At the r2SCAN level, Ba<sub>2</sub>PtH<sub>2</sub>S [P-6m2] shows a density of 5.76 g/cm³, an energy above competing phases of 71 meV/atom and a cohesive energy of 4.11 eV/atom.
At the r2SCAN level, LaCu<sub>2</sub>Si<sub>2</sub> [I4/mmm] shows a resistivity at 300 K of 12.9 μΩ cm.
According to r²SCAN, of the electrons alone, at long wavelengths, Cs<sub>2</sub>TiAs<sub>2</sub> [Ibam] has a birefringence of 1.679 and a refractive index of 2.837.
At the r2SCAN level, Pd<sub>2</sub>BeSi [Fm-3m] shows a volume of 12.5 Å³ per atom.
According to PBE, ZrCo<sub>2</sub>B<sub>2</sub> [I4/mmm] has an energy of formation of -0.67 eV per atom.
At the r2SCAN level, NbWO<sub>5</sub>(OH) [P1] shows a net moment of 0.00 μB per atom.
According to r²SCAN, static, by perturbation theory, CsSnIF2 [Cm] has a powder-averaged static d of 3.66 pm/V and a largest static d for like polarisations of 6.41 pm/V.
According to r2SCAN, SrAuSi3 [I4mm] has a net moment of 0.00 μB per atom.